With DFT-r2SCAN, we obtain for Cl on Se's site next to In on Zn's site in zinc-blende ZnSe (F-43m) (charge 0, Cs symmetry) (remark: the structure may be metastable in r2SCAN) a mean Cl–Zn distance over 2 neighbors of the defect Cl atom in a 64-site cell with one k-point of 2.365 angstrom and a total spin moment m_spin of 0 μ_B.